Calculated properties

A P atom (bonded to 3 H, and to Ni of the surface) of intact adsorbed PH3 on clean (010)-oriented NiSi surface (Pnma convention, b shorter than a and c) (adsorbed at an areal density of 0.89/nm²) was studied in r²SCAN+rVV10 (remark: the thin slab distorts; the surface is metastable, as it has a lower form; at best metastable, as a reacted form is lower), where its minimum bond distance r_min(P–H) equals 1.41 angstrom, its max. P-H bond distance equals 1.42 angstrom, its P(adsorbate)-Ni(surface) bond distance equals 2.18 angstrom and its perpendicular height above the outermost heavy atom of the adsorbate-free substrate equals 2.3 angstrom.

A P atom (in PH2; bonded to 2 H, and to 3 Co of the surface) of reacted PH3 (split into PH2 (on Co) and H (on Co)) on pristine Co(0001) (adsorbed at an areal density of 1.19/nm²) was studied in r²SCAN+rVV10 (remark: other products may be lower), where its minimum bond distance r_min(P–H) equals 1.41 angstrom, its max. P-H bond distance equals 1.60 angstrom, its shortest adsorbate–surface P–Co distance equals 2.15 angstrom, its max. P-Co bond length (adsorbate-substrate) equals 2.18 angstrom and its perpendicular height above the outermost heavy atom of the adsorbate-free substrate equals 1.7 angstrom.

A P atom (bonded to 3 H, and to Zn of the surface) of intact adsorbed PH3 on pristine surface of amorphous InGaZnO4 (adsorbed at an areal density of 0.86/nm²) was studied in r²SCAN+rVV10 (remark: one small patch, and a learned potential made the glass), where its minimum bond distance r_min(P–H) equals 1.40 angstrom, its max. P-H bond distance equals 1.41 angstrom, its P(adsorbate)-Zn(surface) bond distance equals 2.38 angstrom and its perpendicular height above the outermost heavy atom of the adsorbate-free substrate equals 0.7 angstrom.